Task: estimate the r²SCAN result for BaMgCu2 (R-3m) (on the lattice of BaMgAu2).
Answer: resistivity from phonons at 300 K (in the basal plane) 23.17 μΩ cm, resistivity from phonons at 300 K (along c) 51.58 μΩ cm, electron-phonon coupling constant λ 0.536 and electrons' mean free path at 300 K 5.869 nm